## potassium tetrafluoroaurate (KAuF4) [Cc]
r²SCAN results
calculated minimum vertical gap between the valence and conduction bands: 3.18 eV